crystal	method	remark	result
nickel monoaluminide (110) deposited on V$_2$Se$_9$ (110)	r²SCAN+rVV10	-	shortest distance across 2.32 Å; interface dipole -0.03 eV
nickel monoaluminide (111) on top of aluminum niobate (001)	r²SCAN+rVV10 with HSE06 band edges	this method failed a lab check: a barrier's change between two metals on one substrate	electron barrier 0.34 eV; hole barrier 4.78 eV
VNi$_3$ (001) on top of titanium dioxide (112) [I4$_1$/amd]	r²SCAN+rVV10 with HSE06 band edges	this method failed a lab check: a barrier's change between two metals on one substrate	electron barrier 0.23 eV; hole barrier 3.37 eV
Pt2Ge on GaP(001)	r²SCAN with HSE06 band edges	this method failed a lab check: a barrier's change between two contacts on one III–V crystal; this method failed a lab check: a barrier's change between two nitrides or other such compounds on Si or Ge	electron barrier 1.44 eV; hole barrier 0.80 eV
Pm-3m LaMg(100) on P-62m TaN(11-20)	r²SCAN+rVV10	-	shortest distance across 2.29 Å
tungsten mononitride (10$\bar{1}$0) deposited on barium sulfide (100)	r²SCAN+rVV10	this method failed a lab check: work of separation	work of separation 0.81 J/m²
neodymium disulfide (100)/calcium hydride iodide (001)	r²SCAN+rVV10 with HSE06 band edges	4f levels left out	valence offset (film less substrate) 1.26 eV; conduction offset (film less substrate) -1.64 eV
magnesium (0001) deposited on SrTa$_4$O$_{11}$ (10$\bar{1}$2)	r²SCAN+rVV10	this method failed a lab check: work of separation	work of separation 1.18 J/m²
chromium aluminum carbide (0001) deposited on copper zinc germanium selenide (103)	r²SCAN+rVV10	this method failed a lab check: work of separation	work of separation 2.89 J/m²
zinc oxide (000$\bar{1}$) with a tantalum diboride overlayer	r2SCAN meta-GGA	-	interface energy -0.85 J/m²
β-In$_{0.25}$Ga$_{1.75}$O$_3$/β-AlIn$_{0.25}$Ga$_{0.75}$O$_3$ heterojunction on a (001) β-Ga$_2$O$_3$ substrate	a dielectric-dependent hybrid+SOC	-	electron barrier from the first layer into the second 0.701 eV; theoretical first layer's gap 4.863 eV; theoretical second layer's gap 5.706 eV
Co$_2$MnGe (111) on top of Ge$_4$As$_2$Te$_7$ (0001)	r²SCAN+rVV10 with HSE06 band edges	this method failed a lab check: a barrier's change between two metals on one substrate	hole barrier 0.22 eV
silica (101) [P4$_1$2$_1$2] deposited on monolayer gallium selenide	r²SCAN+rVV10	this method missed its lab check	static permittivity of the film along the normal 4.08
LuRu/a-ZrO$_2$	r2SCAN meta-GGA	a learned potential made the glass	work function of the parted electrode 3.270 eV; unrelaxed work of separation 3.935 J/m²
cobalt disilicide (110) on top of strontium metatantalate (001)	r²SCAN+rVV10 with HSE06 band edges	this method failed a lab check: a barrier's change between two metals on one substrate	electron barrier 0.57 eV; hole barrier 4.23 eV
ZrMo$_2$ (100) on top of potassium nickel trifluoride (100)	r²SCAN+rVV10 with HSE06 band edges	this method failed a lab check: a barrier's change between two metals on one substrate	electron barrier 2.17 eV; hole barrier 4.07 eV